{"formula": "W replacing Al at the Σ7 (321) symmetric tilt boundary about [-111] in CsCl-type RuAl", "case": "Al substitutional site, 2.3 Å off the boundary plane, 1 solute/1.00 nm²", "xc": "r2SCAN", "remark": "not checked against measurements", "E_seg vs. substitutional solute in bulk RuAl (E_seg < 0: segregation favored) [eV]": 0.38}